{"formula": "low quartz (silicon dioxide)", "case": "Ge_Si-O_i associate, charge -1, spin 1/2, about C1 symmetry, nucleus: O with 2 Si at 1.59 to 1.62 Å, 4.49 Å from the atom with the most spin", "xc": "hybrid DFT (HSE06)", "¹⁷O isotropic hyperfine coupling constant [MHz]": -8.38, "axial component of the ¹⁷O hyperfine tensor, (A∥ − A_iso)/2 [MHz]": -2.32, "¹⁷O quadrupole coupling constant [MHz]": -5.91, "asymmetry parameter of the electric-field-gradient (EFG) tensor": 0.02, "∫(ρ↑ − ρ↓) dV over the atom's Voronoi cell [electrons]": 0.013, "s contribution to the site's PAW-sphere spin magnetisation [electrons]": 0.001}
{"formula": "baddeleyite-type hafnium dioxide", "case": "Cr_Hf center, charge 0, spin 1, about C1 symmetry, nucleus: O with 3 Hf at 2.06 to 2.12 Å, 2.76 Å from the atom with the most spin", "xc": "PBEsol on HSE06 geometries", "¹⁷O isotropic hyperfine coupling constant [MHz]": -3.23, "axial component of the ¹⁷O hyperfine tensor, (A∥ − A_iso)/2 [MHz]": -1.35, "¹⁷O quadrupole coupling constant [MHz]": 1.84, "∫(ρ↑ − ρ↓) dV over the atom's Voronoi cell [electrons]": 0.014}